Simulation summary

Calculations on Pd incorporated on the Pt sublattice (9-fold site) in HfPtAl (space group P-62c, No. 190) (1 in 12) with DFT-PBEsol yield a substitution energy of 0.73 eV.
Calculations on Co incorporated on the Ti sublattice (6-fold site) in epsilon-TiO (1 in 18) with hybrid DFT (HSE06) (remark: doubtful: the cell isn't fully relaxed) yield a substitution energy of 3.56 eV.